Simulation summary

Q: What does rev-vdW-DF2 give for the decomposition of surface-bound SiH3CH3 to surface-bound SiH2CH3 and H on Si-terminated PtSi(011) (b < a < c) bearing an Pt precoverage of 17.7 per nm² (1.58 nm² cell) (remark: not checked against measurements; an adsorbed state may be short-lived; it may split as it lands)?
A: The reaction energy (each species adsorbed separately) is -1.15 eV.

Task: estimate the DFT-HSE06 result for Nb_{Al} in alpha-aluminium oxide [R-3c, no. 167] (charge 0, spin 1, about C3 symmetry, nucleus: Al with 6 O at 1.84 to 1.98 Å, 3.57 Å from the atom with the most spin, mean of 3 alike).
Answer: net spin on the atom (in its Voronoi cell) 0.003 electrons, net s spin on the atom (in its PAW sphere) 0.002 electrons, net p spin on the atom (in its PAW sphere) 0.002 electrons and net d spin on the atom (in its PAW sphere) 0.001 electrons

Q: What does RPBE on rescaled rev-vdW-DF2 geometries give for a layer of atomic O on the TiN(100) surface (5.6 O atoms/nm²) (remark: the same calculation in rev-vdW-DF2 missed its lab check on pure metals; metastable, as a structure with a displaced host atom lies lower)?
A: The mean adsorption energy per O atom (O taken from gaseous H2O minus H2, negative if exothermic) is 0.04 eV.

Task: estimate the TASK result for an O vacancy with added 2 H near the interface of amorphous La2O3 on amorphous SiO2 (1.8 Å into the amorphous La2O3 from interface 1) (remark: one site in one model; the passivant doesn't stay bonded at the defect; the defect moves or rebonds away from this site; includes a wider rearrangement of the stack; an unsure charge correction; its depth differs with its charge; the same calculation in HSE06 missed its lab check).
Answer: transition level above valence band of amorphous La2O3 (+4/+2) 2.14 eV